Calculated properties

| compound | space group | system | observed | functional | remark | electron work function [eV] |
|---|---|---|---|---|---|---|
| tetragonal Ti5Pd | P4/mmm | (110) surface plane, film thickness 4.1 Å | - | HSE12s | - | 3.96 |
| LaPtGa2 | - | (001) slab, thickness t ≈ 9 Å (ordered-cell indices), Sn substitution at the outermost Ga sites | - | optB88-vdW | - | 4.32 |
| tetragonal Ta2MoSi2 | P4/mbm | (100) surface plane, film thickness 9.8 Å | - | HSE03 | - | 4.51 |
| La2AgCu | - | (110) slab, ca. 8 Å thick, outermost silver exchanged for lithium | - | optB88-vdW | - | 2.50 |
| Ta8Pd | - | (100) slab, ca. 10 Å thick, outermost tantalum exchanged for titanium | - | r2SCAN | doubtful | 3.36 |
| gray As | R-3m | sheet, 4 layers | As (R-3m): work function = 4.72 eV (photoelectric) | HSEsol | doubtful | 4.41 |
| cubic Co8N | Fm-3m | (111) surface plane, film thickness 8.2 Å | - | PBEsol | - | 5.34 |
| monoclinic Nb3WMo2 | Cm | (010) surface plane, film thickness 8.0 Å | - | optB88-vdW | - | 3.87 |